Simulation summary

AuBiZr2O6 (P4/mmm, No. 123) was studied in PBEsol, where its volume equals 13.6 Å³/atom. diamond cubic Si (Fd-3m) was studied in B3LYP, where its calculated band gap equals 1.88 eV. Experiment gives it a band gap of 1.12 eV (diamond, 300 K). CsCl-type CsAu (Pm-3m) (+2.4% uniaxial strain along [001]) was studied in PBE, where its electron effective mass equals 0.28 m_e. Within PBE, La2Mn5B2 (R-3m) is found to have a volume of 14.5 Å³/atom. Within PBEsol, Sr2SnTiO6 (Pmm2, No. 25) is found to have a volume of 12.6 Å³/atom. Within HSE06@PBE, water (C222_1, No. 20) is found to have a calculated band gap of 6.88 eV. Experimentally, H2O (ice, P63/mmc) has an optical gap of 7.4 eV (ultraviolet absorption edge). Within MACE-MPA-0 (machine-learned potential), Mg4SSe2Te (P3m1) is found to have a formation energy of -1.19 eV/atom. Within AM05, GaAl2BN4 (I-42m, No. 121) (remark: doubtful: it includes the strain energy of another functional's geometry) is found to have an energy relative to the I-4 order of -21.94 meV/atom. Within PBEsol, LiIn5Se8 (F-43m, No. 216) is found to have a volume of 25.6 Å³/atom. GaInAsSb (R3m, No. 160) was studied in revPBE (remark: without LO-TO splitting), where its highest zone-center phonon equals 226 cm-1. nickel beryllide (Pm-3m, No. 221) was studied in PBEsol, where its density of states within about 0.2 eV of the Fermi level equals 0.465 states/eV per atom and its mean Fermi velocity equals 4.212 10⁵ m/s. Within PW91+U, Li4ZrTiSi2O10 (P4mm, No. 99) (-1.2% biaxial strain in the (001) plane) is found to have a calculated band gap of 3.83 eV. wolframite-type GaTaO4 (P2/c) was studied in PBEsol, where its electron effective mass equals 0.91 m_e. An atomically thin sheet of molybdenum diselenide was studied in PBEsol, where its work function equals 5.03 eV. Within PBE, RuRhCo2 (Cmmm, No. 65) is found to have a magnetic moment of 0.50 μB/atom. Within MACE-MPA-0 (machine-learned potential), Sr2NbPbO6 (P4/mmm, No. 123) is found to have a formation energy of -2.41 eV/atom.